{"formula": "Al2HeZr6", "sg": "Fm-3m", "case": "treated as non-magnetic", "xc": "DFT (r2SCAN)", "crystal density [g/cc]": 5.82, "cohesive energy Ec [eV/atom]": 4.53, "D(EF) [per eV per atom]": 0.724}
{"formula": "hcp Y", "case": "(0001) face", "xc": "DFT (PBE)", "E_surf [J/m^2]": 1.01}
{"formula": "NaNbO2", "sg": "P6_3/mmc", "case": "(10-10) face", "xc": "DFT (r2SCAN)", "E_surf [J/m^2]": 1.62}
{"formula": "F6InSc", "sg": "P312", "xc": "r2SCAN+rVV10", "heat of formation [eV/atom]": -3.41}
{"formula": "CaHPd", "sg": "P4/mmm", "case": "(101) face", "xc": "DFT (r2SCAN)", "E_surf [J/m^2]": 0.78}
{"formula": "copper containing trace cadmium at 550 °C under an applied −0.8 GPa", "xc": "VASP (PBE)", "remark": "positive pressure is hydrostatic tension", "vacancy–solute binding energy [eV]": 0.220, "solute–vacancy exchange migration energy Em [eV]": 0.396, "log10 solute diff. coeff. (cm2/s)": -12.39}
{"formula": "Hf2NSb2", "sg": "P-3m1", "xc": "DFT (r2SCAN)", "volume per atom [Å³ per atom]": 20.6}
{"formula": "B5BeTa3", "sg": "P-62m", "xc": "DFT (r2SCAN)", "heat of formation [eV/atom]": -0.72}
{"formula": "Ac4AlTe3", "sg": "Pm-3m", "xc": "r2SCAN+rVV10", "crystal density [g/cc]": 7.33, "energy above the convex hull of competing phases [meV per atom]": -7, "cohesive energy Ec [eV/atom]": 4.75, "D(EF) [per eV per atom]": 0.28}
{"formula": "ordered LaSb0.2As0.8", "sg": "P4/nmm", "xc": "r2SCAN+rVV10", "volume per atom [Å³ per atom]": 30.5}
{"formula": "Al3B2LiO8", "sg": "P2_1/m", "case": "neutral B-site vacancy", "xc": "DFT (r2SCAN)", "total magnetic moment difference (cell with one vacancy minus perfect cell) [μB]": 3}
{"formula": "ScZr", "sg": "P4/mmm", "xc": "DFT (r2SCAN)", "heat of formation [eV/atom]": 0.06}